Relaxed structures from a DFT study of Ti substituting for Ni at the (111) twin boundary in MnP-type NiSi

They can include metastable forms and reference structures, such as a clean host or a free molecule. Learned potentials proposed many of the starting structures, and made any amorphous part.

A bicrystal and its third vector (Ni119Si120Ti), relaxed in r2SCAN:
240
Lattice="10.3848 6.2326 0 -7.9396 6.2326 0 0 0 25.4354" pbc="T T T"
Ni 0.094 1.314 0
Ni -0.798 5.012 0
Ni 5.314 5.011 0
Ni -1.737 7.545 0
Ni 4.378 7.546 0
Ni 3.478 11.248 0
Si -4.028 7.248 1.134
Si 2.077 7.242 1.132
Si 8.185 7.244 1.133
Ni 2.178 2.553 1.298
Si -0.039 3.244 1.3
Si -2.484 4.265 1.334
Si 3.627 4.263 1.334
Ni 0.345 8.784 1.296
Ni 6.455 8.787 1.3
Si -1.868 9.478 1.302
Si 4.239 9.478 1.297
Si 1.792 10.492 1.332
Ni -4.706 5.044 1.539
Ni 1.405 5.039 1.535
Ni 7.512 5.042 1.545
Si -6.443 6.584 1.649
Si -0.334 6.581 1.65
Si 5.774 6.581 1.652
Ni -2.556 6.248 2.484
Ni 3.551 6.248 2.485
Ni 9.662 6.245 2.48
Ni -1.701 2.527 2.759
Ni -3.529 8.761 2.762
Ni 2.578 8.758 2.755
Si 2.136 2.175 3.5
Si 0.303 8.409 3.498
Si 6.416 8.407 3.504
Ni 0.424 3.695 3.665
Ni -1.407 9.928 3.674
Ni 4.704 9.928 3.663
Si -4.291 5.482 3.803
Si 1.815 5.478 3.797
Si 7.925 5.48 3.804
Si -1.826 4.5 3.887
Si 4.283 4.501 3.888
Si 2.451 10.728 3.884
Ni -6.524 6.239 3.997
Ni -0.415 6.244 3.999
Ni 5.697 6.241 4
Si -0.305 1.534 4.242
Si 3.974 7.767 4.242
Si -2.138 7.766 4.255
Ni -4.393 7.482 4.99
Ni 1.717 7.479 4.98
Ni 7.826 7.479 4.992
Ni -3.542 3.744 5.244
Ni 2.565 3.74 5.239
Ni 0.733 9.972 5.239
Si 0.305 3.433 5.95
Si 4.579 9.665 5.946
Si -1.525 9.672 5.962
Ni -1.399 4.968 6.173
Ni 4.709 4.966 6.178
Ni 2.873 11.195 6.171
Si -6.113 6.721 6.309
Si -0.009 6.735 6.306
Si 6.099 6.735 6.313
Si -3.649 5.737 6.392
Si 2.452 5.732 6.381
Si 8.56 5.73 6.397
Ni -0.425 1.263 6.531
Ni 3.845 7.498 6.528
Ni -2.264 7.505 6.551
Si 3.972 2.803 6.75
Si 2.138 9.024 6.748
Si -2.131 2.795 6.752
Ni 1.716 2.484 7.453
Ni -0.12 8.722 7.464
Ni 5.994 8.731 7.454
Ni -5.366 4.972 7.707
Ni 0.724 4.982 7.705
Ni 6.838 4.984 7.729
Si -1.517 4.691 8.463
Si 4.577 4.69 8.477
Si 2.766 10.914 8.459
Ni -3.236 6.214 8.713
Ni 2.844 6.227 8.676
Ni 8.988 6.211 8.708
Si 0.008 1.73 8.816
Si 4.293 7.935 8.812
Si -5.474 6.968 8.883
Si 0.619 6.986 8.889
Si 6.754 6.993 8.876
Si -1.841 7.993 8.85
Ni -2.236 2.532 9.039
Ni 3.854 2.518 9.031
Ni 2.022 8.763 9.036
Si -3.956 4.043 9.204
Si 2.148 4.053 9.185
Si 0.294 10.269 9.204
Ni -0.104 3.707 9.948
Ni 4.159 9.906 9.94
Ni 5.925 3.711 10.051
Ni -7.196 6.21 10.219
Ni -1.098 6.214 10.22
Ni 5.051 6.213 10.2
Si -3.321 5.832 11.049
Si 2.763 5.932 10.99
Si 8.945 5.893 11.053
Ni -5.075 7.369 11.14
Ni 1.033 7.434 11.145
Ni 7.19 7.437 11.151
Si 0.682 1.977 11.376
Si -1.77 2.996 11.41
Ni -4.013 3.637 11.409
Ni 2.122 3.704 11.408
Si -1.166 8.189 11.404
Si 4.917 8.155 11.404
Si 2.5 9.24 11.401
Ni 0.311 9.899 11.405
Si 4.298 2.856 11.454
Si 6.634 5.264 11.538
Si -5.74 5.18 11.58
Si 0.376 5.23 11.582
Ni -1.004 1.234 12.718
Ni -1.908 4.896 12.717
Ti 4.382 5.093 12.717
Ni -2.831 7.336 12.718
Ni 3.156 7.495 12.717
Ni 2.381 11.17 12.716
Si -5.74 5.18 13.855
Si 0.377 5.23 13.853
Si 6.634 5.264 13.897
Si 4.298 2.857 13.981
Si -1.77 2.996 14.025
Ni -4.013 3.635 14.026
Ni 2.122 3.704 14.027
Si -1.165 8.187 14.031
Si 4.917 8.153 14.03
Si 2.499 9.24 14.033
Ni 0.31 9.899 14.029
Si 0.683 1.976 14.059
Ni -5.074 7.368 14.295
Ni 1.034 7.434 14.291
Ni 7.191 7.436 14.284
Si -3.32 5.831 14.385
Si 2.764 5.931 14.444
Si 8.946 5.892 14.381
Ni -7.195 6.21 15.217
Ni -1.098 6.213 15.216
Ni 5.051 6.213 15.236
Ni 5.926 3.71 15.384
Ni -0.104 3.706 15.486
Ni 4.16 9.905 15.495
Si -3.956 4.043 16.23
Si 2.149 4.052 16.249
Si 0.294 10.268 16.23
Ni -2.235 2.531 16.395
Ni 3.854 2.518 16.403
Ni 2.023 8.762 16.399
Si 0.62 6.985 16.546
Si 0.008 1.729 16.62
Si -5.473 6.968 16.553
Si 6.754 6.993 16.559
Si 4.293 7.935 16.624
Si -1.841 7.992 16.585
Ni -3.237 6.214 16.722
Ni 8.988 6.21 16.727
Ni 2.844 6.226 16.759
Si -1.516 4.69 16.972
Si 4.578 4.69 16.958
Si 2.767 10.913 16.976
Ni -5.365 4.971 17.728
Ni 0.725 4.982 17.73
Ni 6.839 4.984 17.705
Ni 1.716 2.483 17.983
Ni -0.12 8.722 17.971
Ni 5.994 8.73 17.981
Si -2.131 2.795 18.683
Si 3.972 2.802 18.686
Si 2.139 9.024 18.687
Ni -0.424 1.262 18.905
Ni -2.264 7.504 18.884
Ni 3.845 7.498 18.907
Si -3.648 5.737 19.043
Si 8.56 5.729 19.037
Si 2.452 5.732 19.054
Si -6.112 6.721 19.126
Si -0.009 6.735 19.13
Si 6.099 6.734 19.121
Ni -1.399 4.967 19.262
Ni 4.709 4.966 19.257
Ni 2.874 11.195 19.264
Si 0.305 3.432 19.486
Si -1.525 9.672 19.473
Si 4.579 9.664 19.489
Ni -3.541 3.743 20.191
Ni 2.565 3.74 20.196
Ni 0.733 9.972 20.196
Ni -4.393 7.482 20.445
Ni 7.826 7.478 20.442
Ni 1.717 7.478 20.455
Si -0.305 1.534 21.193
Si -2.138 7.767 21.18
Si 3.974 7.768 21.193
Ni -6.523 6.239 21.438
Ni -0.414 6.244 21.436
Ni 5.697 6.241 21.434
Si -1.825 4.501 21.548
Si 4.283 4.501 21.546
Si -4.291 5.481 21.633
Si 1.815 5.478 21.639
Si 7.926 5.48 21.632
Si 2.451 10.729 21.551
Ni 0.424 3.695 21.772
Ni -1.407 9.927 21.762
Ni 4.704 9.927 21.774
Si 2.136 2.175 21.936
Si 0.303 8.409 21.938
Si 6.415 8.407 21.932
Ni -1.702 2.527 22.676
Ni -3.529 8.761 22.673
Ni 2.578 8.758 22.681
Ni -2.556 6.248 22.951
Ni 3.552 6.248 22.95
Ni 9.662 6.245 22.954
Si -6.443 6.584 23.786
Si -0.334 6.581 23.784
Si 5.774 6.581 23.782
Ni -4.706 5.044 23.896
Ni 1.405 5.039 23.901
Ni 7.512 5.042 23.891
Ni 2.178 2.553 24.138
Si -0.039 3.244 24.135
Si -2.484 4.265 24.102
Si 3.627 4.263 24.101
Ni 0.345 8.784 24.14
Ni 6.455 8.787 24.135
Si -1.868 9.478 24.133
Si 4.239 9.478 24.138
Si 1.792 10.492 24.103
Si -4.028 7.248 24.302
Si 2.077 7.242 24.304
Si 8.185 7.244 24.302

A bicrystal and its third vector (Ni39Si40Ti), relaxed in r2SCAN:
80
Lattice="6.1081 0 0.0001 -1.8314 6.2326 -0.0002 0.0004 -0.0008 25.5088" pbc="T T T"
Ni 0.093 1.323 0.001
Ni -0.805 5.023 0.001
Si 3.906 1.019 1.134
Ni 2.173 2.56 1.3
Si -0.043 3.253 1.301
Si 3.618 4.269 1.335
Ni 1.398 5.049 1.542
Si 1.492 0.358 1.653
Ni 5.379 0.021 2.484
Ni 4.406 2.534 2.758
Si 2.131 2.186 3.502
Ni 0.419 3.706 3.669
Si 1.812 5.488 3.803
Si 4.277 4.506 3.891
Ni 1.411 0.017 4
Si -0.309 1.543 4.247
Ni 3.544 1.257 4.987
Ni 2.561 3.749 5.244
Si 0.298 3.446 5.955
Ni -1.408 4.975 6.188
Si 1.817 0.51 6.307
Si 2.447 5.744 6.389
Ni 5.675 1.28 6.54
Si 3.967 2.805 6.753
Ni 1.71 2.504 7.452
Ni 0.726 4.983 7.716
Si 4.594 4.68 8.489
Ni 2.87 6.222 8.68
Si 0.016 1.741 8.846
Si 2.465 0.761 8.853
Ni 3.87 2.521 9.034
Si 2.135 4.036 9.196
Ni -0.147 3.691 10.056
Ni -1.041 6.215 10.203
Si 2.814 5.915 10.98
Ni 2.88 1.183 11.121
Ni 2.149 3.663 11.417
Si 0.664 1.929 11.451
Si 4.321 2.903 11.465
Si 0.532 5.245 11.567
Ni 5.013 1.163 12.755
Ti 4.405 5.109 12.755
Si 0.53 5.241 13.945
Si 4.319 2.902 14.046
Si 0.663 1.926 14.061
Ni 2.148 3.66 14.095
Ni 2.879 1.18 14.39
Si 2.813 5.913 14.53
Ni -1.043 6.211 15.307
Ni -0.148 3.688 15.457
Si 2.134 4.033 16.316
Ni 3.868 2.518 16.477
Si 2.463 0.758 16.658
Si 0.014 1.738 16.666
Ni 2.868 6.219 16.831
Si 4.592 4.678 17.022
Ni 0.724 4.98 17.795
Ni 1.708 2.501 18.06
Si 3.965 2.803 18.759
Ni 5.673 1.277 18.971
Si 2.445 5.741 19.122
Si 1.815 0.507 19.204
Ni -1.41 4.972 19.323
Si 0.296 3.444 19.557
Ni 2.559 3.747 20.268
Ni 3.542 1.255 20.524
Si -0.311 1.541 21.265
Ni 1.408 0.014 21.51
Si 4.275 4.504 21.621
Si 1.81 5.486 21.708
Ni 0.417 3.704 21.842
Si 2.129 2.183 22.009
Ni 4.404 2.532 22.754
Ni 5.377 0.019 23.028
Si 1.49 0.356 23.857
Ni 1.396 5.047 23.969
Ni 2.171 2.558 24.21
Si -0.044 3.251 24.211
Si 3.617 4.267 24.177
Si 3.902 1.016 24.377
